First-principles data

Electron carriers in Ca$_2$LiN$_3$Si [P2$_1$/c] was studied in r2SCAN + spin-orbit coupling, where its Seebeck coefficient at 900 K (doping 1e+18 per cm³) equals -746 μV/K, its Seebeck coefficient at 900 K (doping 1e+19 per cm³) equals -547 μV/K, its Seebeck coefficient at 900 K (doping 1e+20 per cm³) equals -349 μV/K and its Seebeck coefficient at 900 K (doping 1e+21 per cm³) equals -159 μV/K.
Electron carriers in CHf$_2$Tl MAX phase was studied in r2SCAN + spin-orbit coupling (remark: The undoped crystal's own electrons and holes change the coefficient by 10 μV/K or more up to 10²¹ per cm³ at 300 K, up to 10²¹ at 600 K and up to 10²¹ at 900 K, and the second set's often at heavier doping and lower temperature too. Those values, of which some even have their sign reversed, hang on the overlap, and on giving electrons and holes the same relaxation time. r2SCAN can close a real gap. HSE06 gives these bands no gap), where its Seebeck coefficient at 900 K (doping 1e+18 per cm³) equals 16 μV/K, its Seebeck coefficient at 900 K (doping 1e+19 per cm³) equals 16 μV/K, its Seebeck coefficient at 900 K (doping 1e+20 per cm³) equals 16 μV/K and its Seebeck coefficient at 900 K (doping 1e+21 per cm³) equals 14 μV/K.
Holes in orthorhombic silver indium disulfide was studied in HSE06 + spin-orbit coupling, where its Seebeck coefficient at 900 K (doping 1e+18 per cm³) equals 731 μV/K, its Seebeck coefficient at 900 K (doping 1e+19 per cm³) equals 533 μV/K, its Seebeck coefficient at 900 K (doping 1e+20 per cm³) equals 337 μV/K and its Seebeck coefficient at 900 K (doping 1e+21 per cm³) equals 155 μV/K.
Electron carriers in Na$_2$O$_4$Os [P$\bar{6}$2m] was studied in r2SCAN + spin-orbit coupling (remark: The undoped crystal's own electrons and holes change the coefficient by 10 μV/K or more up to 10¹⁸ per cm³ at 300 K, up to 10²⁰ at 600 K and up to 10²¹ at 900 K, and the second set's often at heavier doping and lower temperature too. Those values, of which some even have their sign reversed, hang on the gap, and on giving electrons and holes the same relaxation time. r2SCAN usually makes a gap too narrow. HSE06 gives these bands a gap of 1.79 eV; The electrons are so heavy that they may hop rather than move in bands, which the calculation assumes), where its Seebeck coefficient at 900 K (doping 1e+18 per cm³) equals 385 μV/K, its Seebeck coefficient at 900 K (doping 1e+19 per cm³) equals 384 μV/K, its Seebeck coefficient at 900 K (doping 1e+20 per cm³) equals 348 μV/K and its Seebeck coefficient at 900 K (doping 1e+21 per cm³) equals -171 μV/K.
Within r2SCAN + spin-orbit coupling, holes in As$_3$Ge$_2$PZn$_2$ [C2] (remark: The undoped crystal's own electrons and holes change the coefficient by 10 μV/K or more up to 10¹⁸ per cm³ at 900 K, and the second set's often at heavier doping and lower temperature too. Those values hang on the gap, and on giving electrons and holes the same relaxation time. r2SCAN usually makes a gap too narrow. HSE06 gives these bands a gap of 1.30 eV) is found to have a Seebeck coefficient at 900 K (doping 1e+18 per cm³) of 557 μV/K, a Seebeck coefficient at 900 K (doping 1e+19 per cm³) of 435 μV/K, a Seebeck coefficient at 900 K (doping 1e+20 per cm³) of 251 μV/K and a Seebeck coefficient at 900 K (doping 1e+21 per cm³) of 108 μV/K.
Within HSE06 + spin-orbit coupling, electrons in ScIrF6 [R-3] is found to have a Seebeck coefficient at 900 K (doping 1e+18 per cm³) of -823 μV/K, a Seebeck coefficient at 900 K (doping 1e+19 per cm³) of -624 μV/K, a Seebeck coefficient at 900 K (doping 1e+20 per cm³) of -426 μV/K and a Seebeck coefficient at 900 K (doping 1e+21 per cm³) of -227 μV/K.
Within r2SCAN + spin-orbit coupling, holes in half-Heusler BiHoPt (remark: The undoped crystal's own electrons and holes change the coefficient by 10 μV/K or more up to 10¹⁹ per cm³ at 300 K, up to 10²⁰ at 600 K and up to 10²⁰ at 900 K, and the second set's often at heavier doping and lower temperature too. Those values, of which some even have their sign reversed, hang on the overlap, and on giving electrons and holes the same relaxation time. In the DFT code and without spin-orbit coupling, HSE06 gives these bands no gap) is found to have a Seebeck coefficient at 900 K (doping 1e+18 per cm³) of -57 μV/K, a Seebeck coefficient at 900 K (doping 1e+19 per cm³) of -49 μV/K and a Seebeck coefficient at 900 K (doping 1e+20 per cm³) of 34 μV/K.
Holes in InSe$_3$Sn [P$\bar{1}$] was studied in HSE06 + spin-orbit coupling, where its Seebeck coefficient at 900 K (doping 1e+18 per cm³) equals 4 μV/K, its Seebeck coefficient at 900 K (doping 1e+19 per cm³) equals 4 μV/K, its Seebeck coefficient at 900 K (doping 1e+20 per cm³) equals 5 μV/K and its Seebeck coefficient at 900 K (doping 1e+21 per cm³) equals 9 μV/K.
Within r2SCAN + spin-orbit coupling, holes in BCsNa$_2$O$_3$ [Pmmn] is found to have a Seebeck coefficient at 900 K (doping 1e+18 per cm³) of 829 μV/K, a Seebeck coefficient at 900 K (doping 1e+19 per cm³) of 630 μV/K, a Seebeck coefficient at 900 K (doping 1e+20 per cm³) of 432 μV/K and a Seebeck coefficient at 900 K (doping 1e+21 per cm³) of 232 μV/K.
Electron carriers in BT2 (BaTi$_2$O$_5$) [Pnma] was studied in r2SCAN + spin-orbit coupling, where its Seebeck coefficient at 900 K (doping 1e+18 per cm³) equals -748 μV/K, its Seebeck coefficient at 900 K (doping 1e+19 per cm³) equals -550 μV/K, its Seebeck coefficient at 900 K (doping 1e+20 per cm³) equals -352 μV/K and its Seebeck coefficient at 900 K (doping 1e+21 per cm³) equals -164 μV/K.
Holes in α-aluminum(III) oxide was studied in r2SCAN + spin-orbit coupling, where its Seebeck coefficient at 900 K (doping 1e+18 per cm³) equals 887 μV/K, its Seebeck coefficient at 900 K (doping 1e+19 per cm³) equals 688 μV/K, its Seebeck coefficient at 900 K (doping 1e+20 per cm³) equals 490 μV/K and its Seebeck coefficient at 900 K (doping 1e+21 per cm³) equals 293 μV/K.
Holes in GeO$_3$Ti [I4/m] was studied in HSE06 + spin-orbit coupling, where its Seebeck coefficient at 900 K (doping 1e+18 per cm³) equals 736 μV/K, its Seebeck coefficient at 900 K (doping 1e+19 per cm³) equals 538 μV/K, its Seebeck coefficient at 900 K (doping 1e+20 per cm³) equals 345 μV/K and its Seebeck coefficient at 900 K (doping 1e+21 per cm³) equals 180 μV/K.